MoWCSi [Pmm2, No. 25] (-0.5% (100) biaxial strain) was studied in GGA-PBE, where its longest distance from Mo to its first shell of neighbours equals 2.490 Å and its strain normal to the (100) plane equals 0.480 %.
Within PET-OMat-S (machine-learned potential), Si2N2O [Cmc21, No. 36] (-1.5% (010) biaxial strain) is found to have an energy relative to the unstrained cell of 5.662 meV/atom and a mean in-plane stress, positive in tension of -4.915 GPa.